Crystal; System; Method; Remark; Zero-point contribution to ΔH_sub [kJ mol⁻¹]
solid Ru(C6H5O)(C5H5) (C6H5O has SMILES [O-]C=C1C=CC=C1); molecular crystal, space group P212121, 4 formula units per primitive cell, hypothetical packing copied from the Fe analogue; rev-vdW-DF2; this method missed its lab check on differences between like compounds; -4.4
solid Ga(C7H9N)Cl3 (C7H9N has SMILES Cc1cncc(C)c1); molecular solid crystallizing in P-1, primitive cell containing 2 formula units; rev-vdW-DF2; this method missed its lab check on differences between like compounds; -4.0
solid Pb(Me)4; molecular crystal, space group Pa-3, 8 formula units per primitive cell; rev-vdW-DF2; "this method missed its lab check on differences between like compounds; the crystal has an imaginary mode"; -4.7
sublimation Zn2(C7H16NO)2(Et)2(s) → Zn2(C7H16NO)2(Et)2(g) (C7H16NO has SMILES CN(C)CCC(C)(C)[O-]); molecular solid crystallizing in P21/c, primitive cell containing 2 formula units; rev-vdW-DF2; this method missed its lab check on differences between like compounds; -3.2
reaction Mo4F20(cr) = Mo4F20(g); molecular crystal in the C2/m structure, primitive cell of 1 formula unit; rev-vdW-DF2; this method missed its lab check on differences between like compounds; -3.2
sublimation 1/2 Ga2(NEt2)2(tBu)2Cl2(s) → GaC8ClH19N(g); molecular crystal in the P-1 structure, primitive cell of 1 formula unit; rev-vdW-DF2; this method missed its lab check on differences between like compounds; -6.6
solid W(C3H6N2)(CO)5 (C3H6N2 has SMILES [C-]1=[NH+]CCN1); molecular solid crystallizing in P-1, primitive cell containing 2 formula units; rev-vdW-DF2; this method missed its lab check on differences between like compounds; -4.2
crystalline Mn(SiCl3)(CO)5; molecular solid crystallizing in P21/c, primitive cell containing 8 formula units; rev-vdW-DF2; this method missed its lab check on differences between like compounds; -3.0
solid C8H18Si2 (SMILES C[Si](C)(C)C#C[Si](C)(C)C); molecular crystal, space group P21/c, 2 formula units per primitive cell; rev-vdW-DF2; this method missed its lab check on differences between like compounds; -4.4
solid Mo(C5H5)(CF3)(CO)3 (CF3 has SMILES F[C-](F)F); molecular crystal, space group P1, 1 formula unit per primitive cell; rev-vdW-DF2; this method missed its lab check on differences between like compounds; -2.5
process 1/4 Rh4F20 (solid) → RhF5 (gas); molecular solid crystallizing in P21/c, primitive cell containing 2 formula units; rev-vdW-DF2; "this method missed its lab check on differences between like compounds; a free molecule has an imaginary mode; a free molecule's electronic state is unsure"; -6.9
reaction InBr3(cr) = InBr3(g); layer structure, SG C2/m, 2 f.u./primitive cell; rev-vdW-DF2; "this method missed its lab check on differences between like compounds; the volume may be wrong, to judge by measurements"; -2.2